Computed values

Task: estimate the revPBE+D3(BJ) result for In$_{3}$Al$_{2}$As$_{2}$Sb$_{3}$(11$\bar{2}$0) (space group R3m) (4.4 Å thick film).
Answer: computed smallest direct gap 1.600 eV

Task: estimate the SevenNet-l3i5+D3(BJ) (machine-learned potential) result for $\mathrm{Ga_{Si}}$ (site 4 of 5) in ordered Ge$_{0.5}$Si$_{2.5}$N$_{4}$ (space group Pm) (1 out of 10).
Answer: substitution energy 3.75 eV